Computed values

At the HISS level, Al on C's site in 4H-SiC (space group P63mc) (on the quasi-cubic site of C, net spin 2 μB at charge +3 and 1 μB at charge +2) (remark: the spin is unsure; the same atoms are lower as another defect; such barriers missed their lab check, and real ones can be far lower) shows a classical hole capture barrier at charge +2 from the configuration coordinate diagram of 0.10 eV and an E_b (Marcus), hole capture, q = +2 of 0.08 eV.
At the HISS level, potassium at the gallium position in monoclinic gallium sesquioxide (at the Ga site with 6 O neighbors (average distance 2.00 Å), spin moment 1 μB in the -1 charge state and 0 μB in the -2 charge state) (remark: one charge is never the lowest (negative U); the host also self-traps holes; from an extrapolated curve; such barriers missed their lab check, and real ones can be far lower) shows a classical hole capture barrier at charge -2 from the configuration coordinate diagram of 0.19 eV.
At the r2SCAN meta-GGA level, the complex formed by fluorine at the oxygen position and an oxygen monovacancy in corundum (aluminum(III) oxide) (overall spin moment 1 μB when the defect charge is +2, 0 μB when it is +1) (remark: the pair isn't bound at some charges; such barriers missed their lab check, and real ones can be far lower) shows an electron capture barrier E_b (classical, CCD, initial charge state q = +2) of 1.48 eV, a Marcus activation energy for electron capture by the defect in charge state +2 of 1.09 eV, a classical hole capture barrier at charge +1 from the configuration coordinate diagram of 0.24 eV and an E_b (Marcus), hole capture, q = +1 of 0.25 eV.
According to r2SCAN meta-GGA, the complex formed by a gallium substitutional and a gallium substitutional in diamond cubic elemental silicon (overall spin moment 0 μB when the defect charge is 0, 1 μB when it is -1) (remark: from an extrapolated curve; such barriers missed their lab check, and real ones can be far lower) has an electron capture barrier E_b (classical, CCD, initial charge state q = 0) of 0.06 eV.
At the r2SCAN meta-GGA level, In on Hf's site next to interstitial H in monoclinic HfO2 (space group P21/c) (net spin 1 μB at charge -1 and 0 μB at charge -2, in a metastable form at charge -2) (remark: one charge is never the lowest (negative U); the pair isn't bound at some charges; one charge would lose its carrier to a band; such barriers missed their lab check, and real ones can be far lower) shows an electron capture barrier E_b (classical, CCD, initial charge state q = -1) of 0.33 eV.
At the HISS level, the complex formed by scandium at the gallium position and a gallium monovacancy in wurtzite gallium mononitride (space group P6_3mc) (overall spin moment 2 μB when the defect charge is +1, 3 μB when it is 0) (remark: may be a broken-symmetry spin state; the spin is unsure; the pair isn't bound at some charges; the carrier's state changes on the way, so the curve is extrapolated; the carrier changes its orbital on the way; from an extrapolated curve; such barriers missed their lab check, and real ones can be far lower) shows an electron capture barrier E_b (classical, CCD, initial charge state q = +1) of 2.16 eV.
According to r2SCAN meta-GGA, magnesium at the germanium position in alpha-quartz germanium(IV) oxide (overall spin moment 1 μB when the defect charge is -1, 0 μB when it is -2) (remark: from an extrapolated curve; such barriers missed their lab check, and real ones can be far lower) has a classical hole capture barrier at charge -2 from the configuration coordinate diagram of 1.47 eV.
At the HISS level, nitrogen at the oxygen position in monoclinic zirconium(IV) oxide (space group P2_1/c) (O site surrounded by 3 Zr atoms averaging 2.09 Å away, m_tot(q = +2) = 1 μB, m_tot(q = +1) = 0 μB, q = +2 not in its ground-state configuration) (remark: one charge is never the lowest (negative U); such barriers missed their lab check, and real ones can be far lower) shows an electron capture barrier E_b (classical, CCD, initial charge state q = +2) of 1.28 eV and a Marcus activation energy for electron capture by the defect in charge state +2 of 1.04 eV.
At the r2SCAN meta-GGA level, Y on Zr's site next to a vacancy of O in HfZrO4 (space group Pc) (on the O site with 1 Hf + 2 Zr neighbours at a mean 2.11 Å, net spin 1 μB at charge 0 and 0 μB at charge -1, in a metastable form at charge -1) (remark: the pair isn't bound at some charges; such barriers missed their lab check, and real ones can be far lower) shows an electron capture barrier E_b (classical, CCD, initial charge state q = 0) of 0.00 eV and a Marcus activation energy for electron capture by the defect in charge state 0 of 0.00 eV.
According to HISS, silver at the aluminum position in wurtzite aluminium nitride (space group P6_3mc) (overall spin moment 3 μB when the defect charge is +1, 2 μB when it is 0) (remark: such barriers missed their lab check, and real ones can be far lower) has a classical hole capture barrier at charge 0 from the configuration coordinate diagram of 0.40 eV and an E_b (Marcus), hole capture, q = 0 of 0.36 eV.
At the HISS level, chromium at the lanthanum position in hexagonal lanthanum sesquioxide (space group P-3m1) (overall spin moment 1 μB when the defect charge is +4, 0 μB when it is +3) (remark: an unsure charge correction; the host also self-traps holes; such barriers missed their lab check, and real ones can be far lower) shows a classical hole capture barrier at charge +3 from the configuration coordinate diagram of 0.02 eV and an E_b (Marcus), hole capture, q = +3 of 0.02 eV.
At the r2SCAN meta-GGA level, a titanium substitutional in cubic diamond (carbon) (overall spin moment 1 μB when the defect charge is +1, 0 μB when it is 0) (remark: one charge would lose its carrier to a band; such barriers missed their lab check, and real ones can be far lower) shows a classical hole capture barrier at charge 0 from the configuration coordinate diagram of 0.26 eV.
At the r2SCAN meta-GGA level, cobalt at the yttrium position in cubic yttrium sesquioxide (space group Ia-3) (Y site surrounded by 6 O atoms averaging 2.28 Å away, m_tot(q = +2) = 6 μB, m_tot(q = +1) = 5 μB, q = +1 not in its ground-state configuration) (remark: the same atoms are lower as another defect; the spin is unsure; one charge would lose its carrier to a band; the host also self-traps holes; from an extrapolated curve; such barriers missed their lab check, and real ones can be far lower) shows a classical hole capture barrier at charge +1 from the configuration coordinate diagram of 0.20 eV and an E_b (Marcus), hole capture, q = +1 of 0.22 eV.
At the HSE06 hybrid DFT level, the complex formed by lithium at the zinc position and nitrogen at the oxygen position in monoclinic indium gallium zinc oxide (InGaZnO4) (space group P2/m) (ordered cation arrangement, O site bonded to 2 Ga and 2 Zn at 2.03 Å on average, net magnetization 1 μB (q = +1), 0 μB (q = 0)) (remark: one charge is never the lowest (negative U); from an extrapolated curve; such barriers missed their lab check, and real ones can be far lower) shows a classical hole capture barrier at charge 0 from the configuration coordinate diagram of 0.02 eV.